First-principles data

A (0001) film of Li (about 15 Å thick, with Mn for the outermost Li) was studied in r2SCAN+SOC, where its computed energy band gap equals 0.00 eV.

A (11-20) slab of GaBAs2 (space group P3m1) (slab thickness = 3.7 Å) was studied in HSE06, where its computed energy band gap equals 1.88 eV.

A (100) slab of Sr2TaO4 (space group I4/mmm) (slab thickness = 10.0 Å) was studied in N12, where its computed energy band gap equals 0.00 eV.

CsBrF (space group I4/mmm) was studied in r2SCAN, where its computed energy band gap equals 2.88 eV.

Within PBEsol, Cu6SbAsSe8 (space group Amm2) is found to have a computed energy band gap of 0.00 eV.

Within PBEsol, the (100) surface of AgHg2AlSe4 (space group I-42m) (6.0 Å film) is found to have a computed energy band gap of 1.72 eV.

Within GAM, Sc4BiTe3 (space group Cmmm) is found to have a computed energy band gap of 0.00 eV.

Rb5H3Cl2 (space group C2/m) was studied in GAM, where its computed energy band gap equals 2.87 eV.

A freestanding sheet of Sn3Ge2S5Se5 (space group Cm) (1 ML) was studied in HSE06+D3(BJ), where its computed energy band gap equals 1.20 eV.

A (001) slab of Ca2GeS4 (space group Fddd) (slab thickness = 7.5 Å) was studied in PBEsol, where its computed energy band gap equals 2.25 eV.

The (0001) surface of Pt3Sn (space group P63/mmc) (9.2 Å film) was studied in HSE06, where its computed energy band gap equals 0.00 eV.

A (001) slab of Co4Ni (space group C2/m) (slab thickness = 10.5 Å) was studied in PBEsol+SOC, where its computed energy band gap equals 0.00 eV.

In3Ga3As2Sb4 (space group C222) was studied in HSE06, where its computed energy band gap equals 0.00 eV.

Within PBEsol, a (100) slab of PbSnSe2 (space group P4/nmm) (slab thickness = 6.5 Å) is found to have a computed energy band gap of 0.29 eV.

Within N12-SX, a (110) slab of Hf3ZrPd2 (space group P4mm) (slab thickness = 9.3 Å) is found to have a computed energy band gap of 0.00 eV.

Within HSE03, a (010) slab of InGa3N2As2 (space group Cm) (slab thickness = 7.2 Å) is found to have a computed energy band gap of 0.79 eV.

Within PBEsol+DMFT, Nb2MnSi2 (space group P4/mbm) (remark: not the ground state) is found to have a computed energy band gap of 0.00 eV.

A (010) slab of BeZnTe2 (space group Cm) (slab thickness = 10.3 Å) was studied in PBEsol, where its computed energy band gap equals 1.62 eV.

A (110) slab of ScInZnSe3 (space group Cmcm) (slab thickness = 11.2 Å) was studied in HSE06, where its computed energy band gap equals 2.38 eV.

A (11-20) slab of Sc2SbTe (space group R-3m) (slab thickness = 6.2 Å) was studied in HSE06, where its computed energy band gap equals 0.00 eV.

A (100) slab of LaInOSe2 (space group P4/nmm) (slab thickness = 6.1 Å) was studied in HSE06, where its computed energy band gap equals 1.71 eV.

Within HISS, a (11-20) slab of Ba6IrPt (space group R-3) (slab thickness = 11.4 Å) is found to have a computed energy band gap of 0.00 eV.

A (100) slab of CsLi2Sb (space group Pmmn) (slab thickness = 4.8 Å) was studied in r2SCAN, where its computed energy band gap equals 1.24 eV.

Within HISS, Pd3Se4 (space group C2/m) is found to have a computed energy band gap of 0.00 eV.